rev-vdW-DF2 predicts that the band of the symmetric Si-H stretch of SiH2 bonded to Ge and Si (one mode per cell) at the reacting site after the step Si2H6(g) → Si2H5* + H* (at neighbouring atoms of two dimers in one row (bare Ge and bare Ge)) on clean Ge(001)-(2×1) surface (2.6 nm² surface cell) (remark: the product may have lower forms) has an average length of the bonds undergoing the stretching vibration of 1.500 Å.